Calculated properties

According to r2SCAN+rVV10, MoPt2Se6 (molybdenum platinum selenide) (space group C2/m, No. 12) has a mean distance from the Mo site to its 6 nearest neighbours of 2.594 Å.

According to DFT-r2SCAN, WMo2VO8 (tungsten molybdenum vanadium oxide) (space group P2/m, No. 10) has a mean distance from the Mo site to its 6 nearest neighbours of 2.017 Å.

At the r2SCAN+rVV10 level, MoZrSe2Te2 (space group P2/m, No. 10) shows a mean distance from the Mo site to its 6 nearest neighbours of 2.725 Å.

According to r2SCAN+D3(BJ), MoVSe3Te (space group Cm, No. 8) has a mean distance from the Mo site to its 6 nearest neighbours of 2.610 Å.